Computed values

[DFT (PBEsol)] TiCrAgS4 (space group P2/m): computed ε(lowest unoccupied) − ε(highest occupied) = 0.000 eV
[rVV10] Pt5S8Se2 (space group P-3m1): computed ε(lowest unoccupied) − ε(highest occupied) = 0.135 eV
[DFT-LDA] ordered ZrBr2.5Cl0.5 (space group Amm2), neutral Zr monovacancy, 32-atom supercell: computed ε(lowest unoccupied) − ε(highest occupied) = 0.000 eV
[HSE06 hybrid DFT] KTlTe5 (space group Cm), Pb substituting for Tl, 1 in 4: computed ε(lowest unoccupied) − ε(highest occupied) = 0.000 eV
[HSE12s] RuLaCa2O6 (space group Pc), substitutional Cl on the O site (site 4 of 6), substituted fraction x = 1/24 (remark: not the ground state): computed ε(lowest unoccupied) − ε(highest occupied) = 1.653 eV, net spin magnetic moment per cell = 11 μ_B, highest spin moment of any atom = 1.990 μ_B
[HSE06 hybrid DFT] Al4InBAs6 (space group P3m1), substitutional Sn on the In site, substituted fraction x = 1/4: computed ε(lowest unoccupied) − ε(highest occupied) = 0.000 eV
[HSE06 hybrid DFT] AlIn2PSb2 (space group P3m1): computed ε(lowest unoccupied) − ε(highest occupied) = 0.181 eV
[AK13] orthorhombic YbF3 (remark: 4f levels left out): computed ε(lowest unoccupied) − ε(highest occupied) = 9.417 eV